According to r2SCAN, an In atom (bonded to 5 O; 3.04 Å from the defect) at interstitial H (charge +1; as a hydroxyl; nearest metals Ga at 2.4 Å, In at 2.5 Å, In at 2.7 Å, In at 2.9 Å and In at 3.0 Å) in non-crystalline InGaZnO4 (remark: not checked against measurements; a learned potential made the glass; without the cell's charged background, about 0.2 eV higher per unit of positive charge; with the core hole its sign may differ) has an initial-state chemical shift of the In 1s binding energy from its mean in the defect-free film of 0.04 eV and a ΔE_B(In 1s, initial state) with respect to the same site in the defect-free cell of 0.03 eV.